LiNiVF6 (space group P42nm); r2SCAN; calculated band gap Eg: 1.1 eV
LaSnTe (space group I4/mmm); PBE; calculated band gap Eg: 0.0 eV
Ca3MgSe4 (space group I4/mmm); HSE06; calculated band gap Eg: 3.2 eV
Ba2SbCl (space group R-3m); DD-r²SCANH with spin-orbit coupling; calculated band gap Eg: 1.7 eV
CuCoF6 (space group R-3); HSE06; calculated band gap Eg: 2.9 eV
Hg3OCl (space group I213); HSE06; calculated band gap Eg: 1.6 eV
Tl2PtF6 (space group P-3m1); HSE06; calculated band gap Eg: 4.0 eV
Li2Y2CdTe5 (space group R3m); HSE06; calculated band gap Eg: 1.4 eV